* AgNiRhF6 [P42nm]: r2SCAN+U hole mass (in the ab plane) 34 m_e, hole mass (along c) 26 m_e
* trigonal strontium dodecahydro-closo-dodecaborate [P31c]: DFT-r2SCAN hole mass (in the ab plane) 6.7 m_e, hole mass (along c) 6.1 m_e
* monoclinic Rb3SmY2Se6 [C2/m]: r2SCAN+rVV10 hole mass (along a) 0.54 m_e, hole mass (along b) 0.55 m_e, hole mass (normal to the ab plane) 3.4 m_e
* monoclinic CsAgHfSe3 [P2_1/m]: r2SCAN+rVV10 hole mass (along b) 0.32 m_e, hole mass (along [101]) 1.0 m_e, hole mass (at 8° from [10−1]) 23 m_e
* triclinic C11H12Cl2N2OS [P-1]: r2SCAN+rVV10 hole mass (at 4° from [011]) 4.9 m_e
* rhombohedral CsK2Au3As2 [R-3m]: r2SCAN+rVV10 hole mass (in the ab plane) 0.39 m_e, hole mass (along c) 1.5 m_e
* tetragonal Cs2SiCl5F [I4mm]: r2SCAN+rVV10 hole mass (in the ab plane) 1.5 m_e
* monoclinic Tl2PbHgO2 [P2_1/m]: r2SCAN+rVV10 hole mass (at 7° from the normal to the ab plane) 0.55 m_e, hole mass (at 7° from a) 1.1 m_e, hole mass (along b) 3.7 m_e
* Nb12MoO33 [P1]: DFT-r2SCAN hole mass (along a) 3.5 m_e, hole mass (at 2° from [01−1]) 14 m_e
* MnFe3O5 [Cmcm]: r2SCAN+U hole mass (along a) 5.0 m_e, hole mass (along b) 7.0 m_e
* CeTi2O6 [C2/c]: DFT-r2SCAN hole mass (at 2° from the normal to the ab plane) 2.4 m_e, hole mass (along b) 5.0 m_e, hole mass (at 2° from a) 5.2 m_e
* monoclinic KCu2F5 [C2/c]: DFT-r2SCAN hole mass (at 16° from c) 13 m_e, hole mass (along b) 17 m_e, hole mass (at 16° from the normal to the bc plane) 30 m_e